{"formula": "Mn substituting for Si at the coincidence interface of Si-terminated CoSi2(111) with Si-terminated 3C-SiC(111)", "case": "substituting on the most compressed Si site, one solute atom per 1.10 nm², matched at 9:13 surface cells, rotated by 13.9°, SiC strained by 1.5% and 1.5%", "xc": "r2SCAN", "remark": "not checked against measurements; an idealized interface, with no sites tried inside the SiC", "energy change on moving the solute from a substitutional site in bulk CoSi2 to the segregation site [eV]": 0.11}
{"formula": "Cl substituting for Co at the coincidence interface of Si-terminated CoSi2(111) with N-terminated wurtzite AlN(000-1)", "case": "substituting for Co 1.1 Å from the interface plane, one solute atom per 1.10 nm², matched at 9:13 surface cells, rotated by 13.9°, AlN strained by 0.7% and 0.7%", "xc": "r2SCAN", "remark": "not checked against measurements; an idealized interface, with no sites tried inside the AlN; may depend strongly on the coverage", "energy change on moving the solute from a substitutional site in bulk CoSi2 to the segregation site [eV]": -0.93}
{"formula": "Zn-for-Si substitution at the β-Si3N4(0001)/Si-terminated CoSi2(111) CSL interface", "case": "substituting on the most open Si site, one solute atom per 0.49 nm², matched at 4:1 surface cells, rotated by 0°, Si3N4 strained by -1.2% and -1.2%", "xc": "r2SCAN", "remark": "not checked against measurements; an idealized interface, with no sites tried inside the Si3N4; depends on the coverage, as the cell is narrow", "energy change on moving the solute from a substitutional site in bulk CoSi2 to the segregation site [eV]": -0.08}
{"formula": "Mn substituting for Si at the Σ9 (221)[1-10] symmetric tilt grain boundary in fluorite CoSi2", "case": "substituting for Si 3.6 Å from the boundary plane, one solute atom per 1.27 nm²", "xc": "r2SCAN", "remark": "not checked against measurements", "energy change on moving the solute from a substitutional site in bulk CoSi2 to the segregation site [eV]": -0.03}
{"formula": "Cu substituting for Co at the coincidence interface of Si-terminated CoSi2(111) with bcc Ta(110)", "case": "substituting for Co 1.6 Å from the interface plane, one solute atom per 1.22 nm², matched at 5:8 surface cells, rotated by 24.7°, Ta strained by 0.5% and -1.5%", "xc": "r2SCAN", "remark": "not checked against measurements; an idealized interface, with no sites tried inside the Ta", "energy change on moving the solute from a substitutional site in bulk CoSi2 to the segregation site [eV]": 0.27}
{"formula": "Al in place of Si at the coincident-lattice interface between the Si-terminated (111) face of CoSi2 and a graphene bilayer", "case": "substituting on the most compressed Si site, one solute atom per 1.10 nm², matched at 3:7 surface cells, rotated by 10.9°, graphene strained by 0.1% and 0.1%", "xc": "r2SCAN+rVV10", "remark": "not checked against measurements; an idealized interface, with no sites tried inside the graphene", "energy change on moving the solute from a substitutional site in bulk CoSi2 to the segregation site [eV]": 0.04}
{"formula": "Ti substituting for Si at the coincidence interface of Si-terminated CoSi2(111) with Ti(0001)", "case": "substituting for Si 0.9 Å from the interface plane, one solute atom per 0.86 nm², matched at 7:12 surface cells, rotated by 10.9°, Ti strained by -2.2% and -2.2%", "xc": "r2SCAN", "remark": "not checked against measurements; an idealized interface, with no sites tried inside the Ti; the partner has distorted; the host has moments that may be an artifact; the interface was relaxed in a higher electronic state", "energy change on moving the solute from a substitutional site in bulk CoSi2 to the segregation site [eV]": 1.31}
{"formula": "Ti occupying an interfacial Si site in the coincidence-matched Si-terminated CoSi2(111)/Ru(0001) heterostructure", "case": "substituting on the most compressed Si site, one solute atom per 0.86 nm², matched at 7:13 surface cells, rotated by 5.2°, Ru strained by 2% and 2%", "xc": "r2SCAN", "remark": "not checked against measurements; an idealized interface, with no sites tried inside the Ru", "energy change on moving the solute from a substitutional site in bulk CoSi2 to the segregation site [eV]": 0.64}